Computed values

- ScInN2 (scandium indium nitride) (Pmn21, no. 31), +1.6% uniaxial strain along [001]: r2SCAN hole mass (harmonic mean over directions) 1.037 m_e, energy relative to the unstrained cell 0.950 meV/atom, uniaxial stress, positive in tension 1.314 GPa
- TaSbV2O10 (P4), +1.6% biaxial strain in the (001) plane: RPBE (remark: doubtful) electron effective mass 1.21 m_e